ZnCuLa2 (P4/mmm)
functional: DFT (r2SCAN)
ΔEf: -0.21 eV atom⁻¹

KGdZnSe3 (Cmcm)
functional: r2SCAN+rVV10
ΔEf: -1.60 eV atom⁻¹

ZnMoV2 (Cmmm)
functional: DFT (r2SCAN)
ΔEf: -0.04 eV atom⁻¹

CuMg14ZnO16 (Pmmm)
functional: DFT (r2SCAN)
ΔEf: -2.73 eV atom⁻¹

TlNa2SbCl6 (R3)
functional: r2SCAN+rVV10
ΔEf: -1.51 eV atom⁻¹

W2SmLiO8 (P-1)
functional: DFT (r2SCAN)
ΔEf: -2.74 eV atom⁻¹

Al2IrY (Cmcm)
functional: DFT (r2SCAN)
ΔEf: -0.93 eV atom⁻¹

VPuKCl6 (P-31c)
functional: r2SCAN+U
ΔEf: -2.12 eV atom⁻¹

C6H16I2N2Pt (C2/c)
functional: r2SCAN+rVV10
ΔEf: -0.17 eV atom⁻¹

V5Ti (Cmmm)
functional: DFT (r2SCAN)
ΔEf: 0.01 eV atom⁻¹

OsRuAcSi2 (I-4m2)
functional: DFT (r2SCAN)
ΔEf: -0.80 eV atom⁻¹

VCoCsF6 (P-1)
functional: r2SCAN+U
ΔEf: -2.95 eV atom⁻¹

Cu2YSr (P4/mmm)
functional: DFT (r2SCAN)
ΔEf: -0.07 eV atom⁻¹

SnPtSr (Pnma)
functional: DFT (r2SCAN)
ΔEf: -0.94 eV atom⁻¹

AlGaZnTe4 (I-4)
functional: r2SCAN+rVV10
ΔEf: -0.50 eV atom⁻¹

TaGa5La3O14 (P321)
functional: DFT (r2SCAN)
ΔEf: -2.75 eV atom⁻¹

CrZnO4 (C2/m)
functional: DFT (r2SCAN)
ΔEf: -1.75 eV atom⁻¹

C8H3ClO3 (P-1)
functional: r2SCAN+rVV10
ΔEf: -0.35 eV atom⁻¹

Ga2Co3Ti2 (R-3m)
functional: DFT (r2SCAN)
ΔEf: -0.35 eV atom⁻¹

HfMg2 (I4/mmm)
functional: DFT (r2SCAN)
ΔEf: 0.08 eV atom⁻¹

Bi3InPt4Sr2 (P-4m2)
functional: r2SCAN+rVV10
ΔEf: -0.64 eV atom⁻¹

PaAgKSe3 (Cmcm)
functional: r2SCAN+rVV10
ΔEf: -1.32 eV atom⁻¹

LiBaTmCl6 (P-31c)
functional: r2SCAN+rVV10
ΔEf: -2.65 eV atom⁻¹

Ta4CrRu3 (P4/mmm)
functional: DFT (r2SCAN)
ΔEf: -0.31 eV atom⁻¹